MgAs2O6 (P-31m) | QSGW | least direct gap by QSGW 7.71 eV
SbAsS3 (#62) | QSGW | least direct gap by QSGW 2.00 eV
wurtsalt ZnZrN2 (P3m1) | QSGW | least direct gap by QSGW 4.40 eV
ZnNa2GeO4 (#7) | QSGW | least direct gap by QSGW 7.48 eV